First-principles data

monoclinic ZrO₂(-111) hydroxylated to 4.5 bridged OH groups/nm², surface Zr atom (bonded to 6 O, and to O of the adsorbate; 1.6 Å below the adsorbate-free surface's top heavy atom) beside intact adsorbed Mo(CO)6, coverage 0.75 per nm² by HSE06 ΔSCF on r2SCAN+rVV10 geometries (remark: its lab check passed, but had no case like this; its calibration, in a metal, may not carry over; less sure for a transition metal in a compound) -> Zr 3d5/2 binding energy (referenced to the vacuum level of the adsorbate-free surface, calibrated to one measured line) 185.92 eV